At the r²SCAN+rVV10 level, a surface Ru atom (bonded to 9 Ru, and to O and Ru of the adsorbate; 0.1 Å above the adsorbate-free surface's top heavy atom) beside the adsorbed product of the step RuO4 → RuO3* + O* on bare Ru(0001) (coverage 0.99 per nm²) (remark: the product may have lower forms) shows a shortest Ru–Ru bond length of 2.61 Å, a longest Ru–Ru bond length of 2.84 Å, a surface–adsorbate Ru–O bond length of 1.98 Å and a d(Ru–Ru) to the adsorbate of 2.54 Å.